Simulation summary

Q: What does HSE06 hybrid DFT give for MnAlSn (I4mm)?
A: The calculated smallest direct gap is 2.020 eV, the hole mass (harmonic mean over directions) is 1.264 m_e, the shear modulus (Hill average) is 96.99 GPa, the Young's modulus (Hill average) is 237.3 GPa, the elastic constant C11 is 253.1 GPa and the elastic constant C12 is 79.79 GPa.

Q: What does r2SCAN meta-GGA give for AuGaSe2O8 (C2/m, no. 12)?
A: The static dielectric constant is 6.5.

Q: What does DFT (PBEsol) give for SrCaO4 (P2/c, no. 13)?
A: The mean electronic relative permittivity is 3.439 and the long-wavelength refractive index (mean over directions) is 1.854.

Q: What does rMS-RPBEl give for Ti4AgZn (P4/mmm)?
A: The calculated band gap is 0.00 eV.

Q: What does DFT (PBEsol) give for Ba2Mg (I4/mmm, no. 139) (in the unit cell of Ba2Al)?
A: The lowest optical phonon at the zone centre (negative if imaginary) is 67.99 cm⁻¹, the resistivity from phonons at 300 K (in the basal plane) is 63.96 μΩ cm, the resistivity from phonons at 300 K (along c) is 145.9 μΩ cm, the electron-phonon coupling constant λ is 0.796 and the electrons' mean free path at 300 K is 2.235 nm.

Q: What does MACE-MPA-0 (machine-learned potential) give for Ti2PdSb3 (P-4m2) (remark: without LO-TO splitting)?
A: The highest zone-center phonon is 198 cm⁻¹.

Task: estimate the rVV10 result for Hf3S4Te2 (C2/m, no. 12) ((100) biaxial strain, ε = -1%) (remark: without LO-TO splitting).
Answer: highest zone-center phonon 315 cm⁻¹

Task: estimate the DFT-LDA result for Sc3GaO6 (P-3m1).
Answer: calculated band gap 2.43 eV

Q: What does HSE06 hybrid DFT give for TiMoRu (P4/nmm)?
A: The lowest optical phonon at the zone centre (negative if imaginary) is 105.8 cm⁻¹.

Q: What does TPSS give for BaCa3Pd (Pm-3m, no. 221) (remark: doubtful)?
A: The density of states within about 0.2 eV of the Fermi level is 0.914 states/eV per atom.

Task: estimate the r²SCAN+D3(BJ) result for TeBiBr (P3m1, no. 156).
Answer: volume 35.2 Å³ per atom

Q: What does HISS give for CsZn4BiAs2 (P4/mmm, no. 123) (+1% [001] uniaxial strain) (remark: doubtful)?
A: The calculated smallest direct gap is 0.382 eV.

Task: estimate the rVV10 result for MgAl2S4 (R-3m, no. 166) (remark: without LO-TO splitting).
Answer: highest zone-center phonon 567 cm⁻¹

Task: estimate the DFT (PBEsol) result for BaCa8As2P4 (P1, no. 1).
Answer: mean electronic relative permittivity 7.499 and long-wavelength refractive index (mean over directions) 2.738

Task: estimate the B3PW91 result for zinc blende BeO (P = 2 GPa).
Answer: calculated smallest direct gap 9.887 eV
In experiments on BeO (wurtzite, P63mc) at ambient pressure, the band gap is 10.63 eV (77 K, direct).

Task: estimate the PET-OMAD-S (machine-learned potential) result for zinc blende SiGe ((111) biaxial strain, ε = +1.2%).
Answer: energy relative to the unstrained cell 3.373 meV/atom and mean in-plane stress, positive in tension 2.038 GPa